Computed values

- Al5Pt3Th2 (Cmc21, no. 36): r²SCAN shear elastic modulus 54 GPa, Young's modulus 142 GPa
- (110) chalcopyrite CdP2Si surface: r²SCAN IP 5.72 eV